First-principles data

r²SCAN run on Ir1−xAlx (x = 0.508) (Fm-3m, #225), random substitutional alloy finished: alloy mixing energy E_mix = -585.5 meV per atom, regular-solution interaction parameter = -2.343 eV per shared site, crystal density = 12.52 g/cm^3, departure of the cell volume from Vegard's law (positive if larger) = -4.6 %